DFT results

When the etch step *Ga + *NH + HF(g) + HF(g) → *Ga-F + *NH-H + HF(g) (HF splitting its H-F bond over Ga and NH, with a second HF as the proton's relay) on F/H-terminated GaN(10-10) (one F per surface Ga, one H per surface N) (simulation box with 0.99 nm² in-plane area) is calculated with r²SCAN+rVV10 (remark: the saddle covers only a later part of the step), the Ga-F distance at the transition state (a bond that the reaction forms) is 1.95 Å, the F-H distance at the transition state (a bond that the reaction forms) is 1.16 Å, the N-H distance at the transition state (a bond that the reaction forms) is 1.24 Å, the F-H distance at the transition state (a bond that the reaction breaks, shorter of two) is 1.13 Å, the F-H distance at the transition state (a bond that the reaction breaks, longer of two) is 1.22 Å and the lower bound on the transition state's imaginary frequency is 775 cm-1.